First-principles data

HSE06 ΔSCF on r2SCAN geometries predicts that a complex of tin on a lattice site and the copper interstitial (Sn_Si–Cu_i) in diamond cubic Si in No. 227 (charge +1, atom: Sn with 4 Si at 2.53 to 2.59 Å and 1 Cu at 2.77 Å, part of the defect) (remark: such values missed their lab check, which had only other elements; one k-point can split like atoms by about 0.3 eV) has a Sn 3d BE shift referenced to the tin-on-silicon defect with charge 0 of 0.45 eV.

HSE06 ΔSCF on r2SCAN geometries predicts that Y on Sn's site in rutile SnO2 in P42/mnm (charge -1, atom: Sn with 6 O at 2.02 to 2.08 Å, 3.2 Å from the defect) (remark: such values missed their lab check, which had only other elements) has a Sn 3d binding energy shift with respect to the pristine bulk of -0.55 eV.

r2SCAN ΔSCF predicts that a complex of a tin atom occupying a hafnium lattice site and a native oxygen interstitial (Sn_Hf–O_i) in monoclinic HfO2 (charge 0, on the O site with 3 Hf at 2.04 to 2.14 Å, atom: Sn with 7 O at 2.04 to 2.23 Å, part of the defect) (remark: such values missed their lab check, which had only other elements) has a Sn 3d BE shift referenced to the tin-on-hafnium defect with charge 0 of 0.17 eV, a Sn 3d BE shift due to initial-state effects, relative to the Sn-on-Hf defect at q = 0 of 0.19 eV and a final-state contribution to the Sn 3d core-level shift relative to Sn on the Hf site in charge state 0 of -0.02 eV.

HSE06 ΔSCF on r2SCAN geometries gives a complex of a tin atom occupying a gallium lattice site and a zinc vacancy (Sn_Ga–V_Zn) in InGaZnO4 in No. 10 (Ga and Zn ordered in rows, charge -1, atom: Sn with 5 O at 1.96 to 2.05 Å, part of the defect) (remark: such values missed their lab check, which had only other elements) a Sn 3d BE shift referenced to the tin-on-gallium defect with charge +1 of -0.94 eV.

r2SCAN ΔSCF gives a complex of a sulfur atom occupying an oxygen lattice site and a tin atom occupying a silicon lattice site (S_O–Sn_Si) in quartz (SiO2) in No. 154 (charge 0, atom: Sn with 3 O at 1.92 to 1.94 Å and 1 S at 2.31 Å, part of the defect) (remark: such values missed their lab check, which had only other elements) a Sn 3d BE shift referenced to the tin-on-silicon defect with charge 0 of -0.31 eV, a Sn 3d BE shift due to initial-state effects, relative to the Sn-on-Si defect at q = 0 of 0.00 eV and a final-state contribution to the Sn 3d core-level shift relative to Sn on the Si site in charge state 0 of -0.31 eV.

PBEsol ΔSCF on r2SCAN geometries gives a complex of a tin atom occupying a gallium lattice site and the hydrogen interstitial (Sn_Ga–H_i) in α-GaN (charge 0, atom: Sn with 1 H at 1.82 Å and 4 N at 2.08 to 2.11 Å, part of the defect) (remark: such values missed their lab check, which had only other elements) a Sn 3d BE shift referenced to the tin-on-gallium defect with charge +1 of -0.95 eV.

r2SCAN ΔSCF on HSE06 geometries predicts that a Sn atom (bonded to 6 O at 1.98 to 2.12 Å; 1.3 Å into the rutile SnO2 from the interface) in a stack of amorphous SiO2 on rutile SnO2(101) (remark: atoms' shifts narrowly missed their lab check; one small model of the interface) has a core-level Sn 3d binding-energy shift (relative to the mean line inside the rutile SnO2) of 0.36 eV.

HSE06 ΔSCF on r2SCAN geometries gives an oxygen divacancy (V_O–V_O) in α-SnO (charge 0, atom: Sn with 2 O at 2.30 to 2.33 Å, 2.1 Å from the defect) (remark: such values missed their lab check, which had only other elements) a Sn 3d binding energy shift with respect to the pristine bulk of -0.91 eV.